Simulation summary

According to ωB97M(2)//PBE0-D3(BJ), the gas-phase reaction MoO2Br2 + NH3 → MoO2Br(NH2) + HBr (remark: not checked against measurements; the barrier from the reactants' complex may be much higher) has a single-step enthalpy of the transition state relative to separated reactants at 298 K of 82.0 kJ/mol. According to PW6B95-D3(BJ)//ωB97X-D3(BJ), the gas-phase abstraction Ru(cymene)(chd) + H → Ru(cyclo[C(CH(CH3)2)CHCHC(CH2)CHCH])(chd) + H2 (chd: 1,3-cyclohexadiene, cymene: p-cymene) (remark: the same calculation in ωB97M-V missed its lab check on activation energies) has a Δ‡H at 298 K (doublet PES, referenced to separated reactants) of 13.6 kJ/mol. At the PW6B95-D3(BJ)//ωB97X-D3(BJ) level, the gas-phase oxidative addition Mo(CH2CHCH2)Cp(CO) + CH3CH2I → Mo(CH2CHCH2)(C2H5)CpI(CO) (remark: the same calculation in ωB97M-V missed its lab check on activation energies; backside and radical paths weren't searched) shows a singlet TS enthalpy relative to isolated reactants (T = 298 K) of 40.2 kJ/mol. According to ωB97M(2)//ωB97M-V, the gas-phase reaction Pb(OtBu)4 → Pb(OH)(OtBu)3 + Me2C=CH2 (remark: not checked against measurements) has a one-step activation enthalpy at 298 K of 232.5 kJ/mol.